First-principles data

Compound, Symmetry, Case, Method, Remark, Formation energy [eV per atom]
TiNi₂Cu, Pmmn, -, MACE-MPA-0 (machine-learned potential), -, -0.34
TiV₅W₆, Immm, -, HSE, doubtful: it includes the strain energy of another functional's geometry, -0.04
BaPdCuGa, R3m, -, TM, doubtful: it includes the strain energy of another functional's geometry, -0.39
NbSn2PtTe8, P2/m, -, HSE06+D3(BJ), doubtful: it includes the strain energy of another functional's geometry, -0.22
Rb₂K₂OBr₂, I4/mmm, -, r²SCAN, -, -1.70
TaNb₃C₂N₂, P6̄m2, -, GGA-PBEsol, -, -0.95
HfZrS₄, C2/c, "2D sheet, 1-layer", rev-vdW-DF2, doubtful: it includes the strain energy of another functional's geometry, -1.66
AgSeO₃, P2₁/m, "2D sheet, 1-layer", HSE06+D3(BJ), doubtful: it includes the strain energy of another functional's geometry, -0.20